DFT results

1. cubic antiperovskite Na₃OI, -2.4% biaxial strain in the (001) plane: PBE lowest optical phonon frequency at Γ (imaginary shown as negative) 97.87 cm-1, orientationally averaged electronic relative permittivity εr,∞ 3.675, directionally averaged long-wavelength refractive index 1.917, extraordinary minus ordinary refractive index 0.013
2. CaCd₂As₂ (space group P3̄m1, no. 164), -1.5% biaxial strain in the (0001) plane: PBEsol+D3 lowest optical phonon frequency at Γ (imaginary shown as negative) 69.95 cm-1
3. LaSi2TaO8 (space group I-4m2), at 2.5 GPa: PBEsol lowest optical phonon frequency at Γ (imaginary shown as negative) 71.99 cm-1
4. rutile SnO2 (space group P42/mnm): PW91 lowest optical phonon frequency at Γ (imaginary shown as negative) 44.86 cm-1
5. ordered Sn₀.₂₅Si₀.₂₅Ge₀.₅ (space group P3m1, no. 156), +2% biaxial strain in the (0001) plane: LDA lowest optical phonon frequency at Γ (imaginary shown as negative) 47.10 cm-1
6. magnesium tin nitride (MgSnN₂) (space group P3m1, no. 156), at 12 GPa: MACE-MPA-0 (machine-learned potential) lowest optical phonon frequency at Γ (imaginary shown as negative) 123.4 cm-1
7. GaAl₂AsSb₂ (space group Imm2, no. 44), at 6 GPa: LDA lowest optical phonon frequency at Γ (imaginary shown as negative) 54.10 cm-1
8. rhodium(III) oxide (Rh₂O₃) (space group R3̄c, no. 167), +1% biaxial strain in the (0001) plane: PBEsol lowest optical phonon frequency at Γ (imaginary shown as negative) 196.9 cm-1
9. MgZnSe2 (space group P3m1): PET-OMat-S+D3(BJ) (machine-learned potential) lowest optical phonon frequency at Γ (imaginary shown as negative) 49.74 cm-1
10. actinium iodide (AcI₃) (space group P6₃/m, no. 176): r2SCAN+D4 lowest optical phonon frequency at Γ (imaginary shown as negative) 52.17 cm-1, orientationally averaged electronic relative permittivity εr,∞ 4.567, directionally averaged long-wavelength refractive index 2.137, extraordinary minus ordinary refractive index 0.079
11. ordered W₀.₅Mo₀.₅SSe (space group P6̄m2, no. 187), +0.5% biaxial strain in the (0001) plane: PET-OMAD-S+D3(BJ) (machine-learned potential) lowest optical phonon frequency at Γ (imaginary shown as negative) 36.04 cm-1
12. Cd₃In (space group Pm3̄m, no. 221): SevenNet-0 (machine-learned potential) lowest optical phonon frequency at Γ (imaginary shown as negative) 13.07 cm-1
13. PtNi₃GeSi₃ (space group Pm, no. 6): SevenNet-0 (machine-learned potential) lowest optical phonon frequency at Γ (imaginary shown as negative) 78.73 cm-1
14. Cs₂ZnSnI₆ (space group P4/m, no. 83): PET-OMat-S (machine-learned potential) lowest optical phonon frequency at Γ (imaginary shown as negative) -111.1 cm-1
15. YbMg2Bi2 (space group P-3m1), +2.4% biaxial strain in the (0001) plane, other dimensions held: PBE lowest optical phonon frequency at Γ (imaginary shown as negative) 51.87 cm-1
16. K₃Ta₂NbO₉ (space group P4/mmm, no. 123): MACE-MPA-0 (machine-learned potential) lowest optical phonon frequency at Γ (imaginary shown as negative) -173.6 cm-1
17. rutile titanium dioxide (space group P4₂/mnm, no. 136): PET-OMat-S (machine-learned potential) lowest optical phonon frequency at Γ (imaginary shown as negative) -119.2 cm-1
18. ordered CdS₀.₂₅Se₀.₂₅Te₀.₅ (space group Pm, no. 6): optB88-vdW lowest optical phonon frequency at Γ (imaginary shown as negative) 10.67 cm-1
19. CrFeAs2 (space group P-3m1): MACE-MPA-0 (machine-learned potential) (remark: doubtful: it relaxed to a cell whose proportions differ from the given one's by over 8%) lowest optical phonon frequency at Γ (imaginary shown as negative) 150.8 cm-1
20. PdPt (space group P4/mmm, no. 123), on the lattice of NiPt: EAM (force field) lowest optical phonon frequency at Γ (imaginary shown as negative) 175.0 cm-1
21. HfSiO4 (space group F-43m), on the lattice of TiSiO4: PBE lowest optical phonon frequency at Γ (imaginary shown as negative) -206.9 cm-1, orientationally averaged electronic relative permittivity εr,∞ 2.222, directionally averaged long-wavelength refractive index 1.490, extraordinary minus ordinary refractive index 0.000; vs experimental value: unstrained HfSiO4 (phase not stated): electronic permittivity 3.8
22. ordered Si₀.₅Sn₀.₅ (space group P6₃mc, no. 186), -1% uniaxial strain along [1-100]: PET-MAD-S 1.6 (machine-learned potential) lowest optical phonon frequency at Γ (imaginary shown as negative) 52.73 cm-1
23. ordered Sn₀.₅Si₀.₅O₂ (space group Cmmm, no. 65): revPBE lowest optical phonon frequency at Γ (imaginary shown as negative) 118.9 cm-1
24. YGaO₃ (space group R32, no. 155): SevenNet-l3i5+D3(BJ) (machine-learned potential) lowest optical phonon frequency at Γ (imaginary shown as negative) 126.4 cm-1